With r2SCAN ΔSCF, we obtain for Ag on Ti's site in tetragonal SrTiO3 (space group I4/mcm) (charge +1, atom: Ag with 6 O at 1.98 Å, part of the defect) (remark: such values missed their lab check, which had only other elements; metastable, as the same atoms form a lower defect; less sure, as charge may have moved towards the hole) an Ag 3d core-level binding energy shift relative to substitutional Ag on the Ti site in charge state -3 of 5.35 eV and a final-state relaxation contribution to the Ag 3d BE shift (reference: Ag on the Ti sublattice at charge -3) of -2.13 eV.